First-principles data

Formula	Symmetry	Case	Theory	Remark	Result
fluorinated MgO(111) surface (13.1 bridging F/nm²) after substitution of 4.4 O/nm² with 2 F per O	-	0.92 nm² surface cell	r2SCAN+rVV10	a rebuilt layer, which a real surface needn't reach	highest occupied state of the slab's upper half relative to the vacuum level -8.17 eV; E_CBM − E_vac for the slab's top half -2.44 eV
a 2-atom Au cluster on bare TiN(100)	-	unreacted with the surface	r2SCAN+rVV10	this method missed its lab check; the program warned about an electronic state	energy of the heaped or upright form less the flat-lying form 0.81 eV
polar orthorhombic (Pca21) ZrO2 with Y on 3.12% of the cation sites and Nb on 3.12% of the cation sites	-	stress-free, one quasi-random Zr30YNbO64 cell, single domain, axis 1 the long one and 3 along the polarization as counted from fluorite	r2SCAN+rVV10	not checked against measurements	stiffness matrix element C11 365 GPa; stiffness matrix element C22 382 GPa; stiffness matrix element C33 368 GPa; stiffness matrix element C23 124 GPa; stiffness matrix element C13 107 GPa; stiffness matrix element C12 142 GPa
a-HfO2 with an OH site density of 6.7 sites/nm²	-	reaction HfCl4 → HfCl3* + Cl* at a full inhibitor layer of butylphosphonic acid (bound by BuPO3H2 + OH* → PC4H10O3* + H2O; 3.3 per nm²), less one molecule per cell,, 1.19 nm² supercell	HSE06-D3(BJ)//r2SCAN+rVV10	not checked against measurements; an unconfirmed saddle; one patch of a glass that a learned potential made	ΔETS (vs. separated reactants) -1.91 eV; activation energy Ea referenced to the adsorbed state 0.05 eV; transition-state destabilization by the inhibitor (positive if raised), inhibited minus uninhibited surface at their respective best sites 0.46 eV
α-cristobalite SiO2(101) with 4.9 single Si-OH groups per nm²	-	etch step (*O)2(*S)SiF + HF(g) → (*O)(*S)SiF2 + *OH (HF breaking the Si-O back bond; S in place of one of the site's O neighbours), 1.63 nm² surface cell	RPBE//r2SCAN+rVV10	not checked against measurements	E_ads of the reactant prior to reaction (more negative = stronger binding) -0.41 eV; reaction energy from the separated reactants to the product 0.40 eV; ΔE_rxn (separated reactants → product, most favourable site found) -0.03 eV
gas-phase reaction e + NbO(NH2)2 → NH2⁺ + NbO(NH2) + 2e	-	-	PBE0-D3(BJ)//ωB97X-D3(BJ)	not checked against measurements	thermochemical threshold Eth(0 K) 15.51 eV
single Hf atom on free-standing ML 1T-PtSe2 with a top-bottom Se vacancy pair at the shortest possible separation	-	-	HSE06+rVV10 on r2SCAN+rVV10 geometries	not checked against measurements; a trap on the path costs more to leave	barrier to cross the sheet from its landing position 1.13 eV
amorphous Si3N4 with 4.3 NH2 and 4.3 NH per nm²	-	reaction N-H* + Ru(dmpd)2 → N-Ru(dmpd)* + Hdmpd (Ru(dmpd)2 = bis(2,4-dimethylpentadienyl)ruthenium) at a full inhibitor layer of acetylacetone (enol) (bound by Hacac + NH2* → C5H7O2* + NH3; 3.4 per nm²), less one molecule per cell,, 1.16 nm² cell	optB88-vdW//r2SCAN+rVV10	not checked against measurements; its edge-sharing tetrahedra may be unusually reactive; one patch of a glass that a learned potential made; the slab has a lower form	reaction energy to the adsorbed products, relative to the separated reactants 1.53 eV; ΔE, separated reactants → separated products 1.68 eV
a-InGaZnO (In:Ga:Zn = 1:3:2)	-	Ga atom (with a share of the trapped electrons; neighbours O at 1.89, 1.90 and 1.96 Å; nearest metal Ga at 2.49 Å; 2.37 Å from the defect) at interstitial H (charge -1; as a hydroxyl; nearest metals Zn at 2.3 Å, Ga at 2.4 Å, Ga at 2.4 Å, In at 2.8 Å and In at 3.2 Å)	r2SCAN ΔSCF	not checked against measurements; a learned potential made the glass; metals trap two of the electrons, and in HSE06 such forms are almost never as stable as charge +1; includes a lasting rearrangement of the glass; without the cell's charged background, about 0.2 eV higher per unit of positive charge	gallium 2p core-level binding energy minus its mean value in the film without defects 0.05 eV
α-alumina	-	W_i defect, charge +1, spin 1/2, about Ci symmetry, nucleus: Al with 6 O at 1.83 to 1.98 Å, 3.69 Å from the atom with the most spin, mean of 2 alike	PBEsol on HSE06 geometries	the sign means little, as η is near 1	²⁷Al CQ 2.91 MHz
the gas-phase reaction SiH3(NSi2H6) + HF → SiH2F(NSi2H6) + H2	-	NSi2H6: disilylamido	ωB97M(2)//PBE0-D3(BJ)	not checked against measurements; the barrier from the reactants' complex may be much higher	one-step barrier height in enthalpy at 298 K with respect to the free reactants 110.8 kJ mol⁻¹
gaseous HfEt(NMe2)3	-	name: tris(dimethylamido)(ethyl)hafnium	binary-encounter-Bethe (BEB) theory on Hartree-Fock orbitals with an ωB97M-V threshold	not checked against measurements; Hartree-Fock's electronic state may differ from DFT's	electron-impact total ionization cross section (TICS) at 50 eV 31.0 Å²; electron-impact total ionization cross section (TICS) at 70 eV 33.1 Å²; electron-impact total ionization cross section (TICS) at 100 eV 32.3 Å²; electron-impact total ionization cross section (TICS) at 200 eV 25.7 Å²; electron-impact total ionization cross section (TICS) at 500 eV 15.1 Å²; electron-impact total ionization cross section (TICS) at 1000 eV 9.15 Å²
otherwise clean Si(001)-2×1	-	band of the wag of SiH2 bonded to Ge and Si (one mode per cell) at the reacting site before the step SiH2* → SiH* + H* (bridging neighbouring atoms of two dimers in one row (Si and Ge)), 2.4 nm² cell	rev-vdW-DF2	not checked against measurements	IR intensity per cell from the dynamic dipole normal to the surface 0.5 km/mol
amorphous ternary oxide containing indium and gallium in a mole ratio of 1 to 2	-	O atom (bonded to 2 In and 1 Ga at 1.84 to 2.21 Å) (the higher in coupling of 2 such), quenched sample no. 2, free of defects	r2SCAN with semicore states	such values missed their lab check; a learned potential made the glass	¹⁷O quadrupole coupling constant (C_Q) 5.13 MHz
near-interface As dangling bond back-bonded to one Al, one Ga and one In in Al2O3/As-terminated In0.5Ga0.5As(001)	-	1.1 Å into the In0.5Ga0.5As from interface 1, the upper As-terminated (001) face of In0.5Ga0.5As against Al2O3, total charge 0, reaction: among the atoms of As• + HF, a step that breaks F-H and forms As-H	r2SCAN+rVV10	one path at one site in one model; a more direct path may be much lower; not checked against measurements	energy at the top of the minimum-energy path relative to the unreacted neutral dangling bond and isolated HF -0.12 eV
SiHF2 adsorbed on Co/Si-terminated CoSi(100)	-	-	rev-vdW-DF2	-	nearest-neighbour Si_ads–Co_surf distance 2.22 Å; shortest Si(adsorbate)–Si(surface) bond length 2.73 Å; nearest-neighbour H_ads–Co_surf distance 1.57 Å; internal F-Si bond length of the adsorbate 1.62 Å; internal Si-H bond length of the adsorbate 1.75 Å
aqueous-phase reaction between H2O and Si(OH)(AsH2)(SiH3)2 forming Si(OH)2(AsH2)(SiH3) and SiH4	-	pure water as a continuum only, non-dissociated solutes at 1 mol/L	r2SCAN-D4/SMD//B3LYP-D4	checked against only a few measurements	reaction free energy at 25 °C -97.8 kJ mol⁻¹
antiparallel bilayer SnSe2 sliding from AbC AcB to AbC BaC stacking	-	ε_biaxial = +4%, registry given bottom first, anions in caps	r2SCAN+rVV10	not checked against measurements	max. interlayer shear stress 445 MPa; monolayer C11^2D 48.9 N/m; monolayer C12^2D 9.9 N/m
gaseous RuCp(allyl)(CO)	-	-	PBE0-D3(BJ)	-	molecular dipole 2.67 D; energy of the highest-lying occupied molecular orbital -6.33 eV; theoretical E_gap (HOMO-LUMO) 5.99 eV; zero-point energy (ZPE) 434.1 kJ mol⁻¹; S°(298 K) 415 J/(mol K); harmonic frequency of the strongest IR band 2061 cm⁻¹
melt-quenched amorphous InGaZnO4 (quench rate 270 K/ps)	-	O atom (neighbours Ga at 1.89 Å (which has 4 O), Ga at 1.97 Å (4 O), In at 2.16 Å (4 O); 2.27 Å from the defect) at an O vacancy (charge +2; the missing O was bonded to 2 In and 1 Ga; nearest metals Ga at 2.1 Å, In at 2.4 Å, In at 2.8 Å, Ga at 3.5 Å and In at 3.8 Å)	r2SCAN ΔSCF	not checked against measurements; a learned potential made the glass; includes a lasting rearrangement of the glass; without the cell's charged background, about 0.2 eV higher per unit of positive charge	oxygen 1s core-level binding energy minus its mean value in the film without defects 1.09 eV
tetragonal (P42/nmc) Hf0.5Zr0.5O2 with Yb on 18.8% of the cation sites and compensating vacancies on 4.69% of the O sites	-	stress-free, one quasi-random Hf13Zr13Yb6O61 cell	r2SCAN meta-GGA	not checked against measurements; the tetragonal cell is distorted, and is tetragonal only on average; nearer to cubic than to tetragonal	average high-frequency dielectric constant ε∞ 4.70
the gas-phase abstraction TiCpCl3 + H → TiCpCl2 + HCl	-	-	ωB97M-V//ωB97X-D3(BJ)	this method missed its lab check on transition metals' reaction enthalpies	enthalpy change from reactants to products at 298 K -105.8 kJ mol⁻¹; ΔrG(100 °C, 1 bar) -121.6 kJ mol⁻¹; ΔrG(200 °C, 1 bar) -125.3 kJ mol⁻¹; ΔrG(300 °C, 1 bar) -128.7 kJ mol⁻¹; ΔrG(400 °C, 1 bar) -131.8 kJ mol⁻¹
RbIn4 intermetallic	I4/mmm, tetragonal	r²SCAN geometry	r2SCAN meta-GGA	-	resistivity–mean free path product for transport along a, constant-λ approximation 17.4 ×10⁻¹⁶ Ω m²; c-axis ρ₀λ figure of merit in the constant-mean-free-path approximation 50.3 ×10⁻¹⁶ Ω m²; ratio λ/⟨σ⟩ of mean free path to direction-averaged conductivity (constant λ) 22.2 ×10⁻¹⁶ Ω m²
TaN	P-6m2	free-standing 1.88 nm thick (0001) film, 13 atomic layers, both faces Ta-terminated, 300 K, current along [11-20], by projection on atomic spheres	r2SCAN meta-GGA	magnetic here, unlike the bulk, perhaps spuriously; functionals differ widely on its moments; another spin state competes	fraction of the ballistic conductance carried by layer 1 from the top (Ta) 41.1 %; fraction of the ballistic conductance carried by layer 2 from the top (N) 1.3 %; fraction of the ballistic conductance carried by layer 3 from the top (Ta) 4.1 %; fraction of the ballistic conductance carried by layer 4 from the top (N) 0.2 %; fraction of the ballistic conductance carried by layer 5 from the top (Ta) 2.2 %; fraction of the ballistic conductance carried by layer 6 from the top (N) 0.2 %